Calculated properties

Q: What does HISS give for the (110) surface of ordered Mg0.5Hg0.5Te (space group I-42d) (9.1 Å film)?
A: The calculated minimum direct band gap is 2.503 eV.

Task: estimate the HSE06 hybrid DFT result for an atomically thin sheet of ordered WSe0.5Te1.5 (space group Cm) (3 layers).
Answer: calculated minimum direct band gap 1.061 eV

Q: What does r2SCAN meta-GGA give for the (010) surface of Cd5S3Se2 (space group Cm) (6.3 Å film)?
A: The calculated minimum direct band gap is 2.026 eV.

Task: estimate the GW (G₀W₀@r²SCAN) result for a sheet of SnZnTe2 (space group P63mc) (1 layer).
Answer: calculated minimum direct band gap 2.421 eV

Q: What does HISS give for K2BaCd2Te4 (space group C2/m)?
A: The calculated minimum direct band gap is 2.412 eV.

Q: What does HSE06 hybrid DFT give for calcium nitride (Ca3N2) (space group C2/m)?
A: The calculated minimum direct band gap is 2.483 eV.
In experiments on Ca3N2 (α, anti-bixbyite, Ia-3), the band gap is 1.55 eV.

Task: estimate the r²SCAN+SOC result for ZnMoN2 (space group P6_3mc) (remark: doubtful: the gap is so narrow that the bands may be crossed or inverted).
Answer: calculated minimum direct band gap 1.446 eV

Q: What does N12-SX give for the (010) surface of Cd2HgSeTe2 (space group Cm) (6.8 Å film)?
A: The calculated minimum direct band gap is 1.917 eV.